In0.5625Ga0.4375As/In0.375Al0.625As0.75P0.25 on InP(001) by HSE06 with spin–orbit coupling => electron barrier from the first layer into the second 0.814 eV, hole barrier from the first layer into the second 0.336 eV, calculated first layer's gap 0.601 eV, calculated second layer's gap 1.75 eV
InGaAs (In fraction 0.9375)–InAlAs (In fraction 0.25) heterointerface (substrate: AlAs0.375Sb0.625(001)) by HSE06 with spin–orbit coupling => electron barrier from the first layer into the second 0.999 eV, hole barrier from the first layer into the second 0.282 eV, calculated first layer's gap 0.334 eV, calculated second layer's gap 1.61 eV
Al0.0625Ga0.9375As0.5Sb0.5–InAlAs (In fraction 0.0625) heterointerface (substrate: InP(110)) by HSE06 with spin–orbit coupling => electron barrier from the first layer into the second 0.229 eV, hole barrier from the first layer into the second 0.757 eV, calculated first layer's gap 0.810 eV, calculated second layer's gap 1.80 eV
GaPSb (Sb fraction 0.75)–InAlP (In fraction 0.1875) heterointerface (substrate: In0.1875Ga0.8125As(110)) by HSE06 with spin–orbit coupling => electron barrier from the first layer into the second -0.0149 eV, hole barrier from the first layer into the second 1.51 eV, calculated first layer's gap 0.528 eV, calculated second layer's gap 2.02 eV